GGA-PBEsol run on orthorhombic TiNi2CuAl2 [Amm2, No. 38] finished: lowest optical phonon frequency at Γ (imaginary shown as negative) = 48.62 cm⁻¹
MEAM (force field) run on Co5Ni [P-62m] finished: lowest optical phonon frequency at Γ (imaginary shown as negative) = 158.5 cm⁻¹